formula	symmetry	case	theory	⁶⁹Ga quadrupolar coupling constant CQ [MHz]	electric field gradient asymmetry parameter	N↑ − N↓ in the atom's Voronoi cell [electrons]	s-orbital spin population in the atom's PAW sphere [electrons]	spin-up minus spin-down p occupation in the atom's PAW sphere [electrons]	d contribution to the site's PAW-sphere spin magnetisation [electrons]
wurtzite GaN	P63mc	B on Ga's site next to Mn on Ga's site, charge -1, spin 5/2, about C1 symmetry, nucleus: Ga with 4 N at 1.90 to 1.97 Å, 3.2 Å from the atom with the most spin	HSE	-12.7	0.28	0.010	0.002	0.003	0.003